DFT results

At the DFT (r2SCAN) level, the perfect dislocation with an angle of 60° between Burgers vector and line direction in zinc sulfide (space group F4̄3m, no. 216) (slip vector 1/2⟨110⟩ on (111), dislocation line ∥ ⟨110⟩, minimum-energy core of those found, 18 Å between the two cores of the dipole) (remark: not checked against measurements) shows a minimum Zn-S bond length at the Zn core of 2.23 angstrom, a max. Zn-S bond length, Zn core of 2.52 angstrom, a shortest Zn-Zn bond length at the Zn core of 2.48 angstrom and a max. Zn-Zn bond length, Zn core of 2.54 angstrom.